| crystal | system | functional | 0 K thermochemical threshold energy [eV] |
|---|---|---|---|
| gas-phase dissociative ionization e⁻ + 1-C4F8 → CF3CF2CFCF⁺ (rearranged) + F + 2 e⁻ | parent molecule: octafluoro-1-butene | PBE0-D3(BJ)//ωB97X-D3(BJ) | 12.73 |